Calculations on a sheet of Mo2SSe3 (Cm) (3 layers) with optB88-vdW yield a hole mass (harmonic mean over directions) of 1.070 m_e.
Calculations on a sheet of MoTe2 (P21/m) (2 layers) with PBE+D3(BJ) yield a mean distance to the nearest neighbour of 2.732 Å, a height between the outermost atoms of 10.88 Å and a mean spacing of the layers of 6.755 Å.
Calculations on In2Al5 (C2/m) with DFT (PBEsol) yield a density of states within about 0.2 eV of the Fermi level of 0.397 states/eV per atom.
With vdW-DF-cx, we obtain for the (100) surface plane of rutile VO2 (P4_2/mnm) (11.5 Å film) a net magnetic moment of 0.33 μB/atom.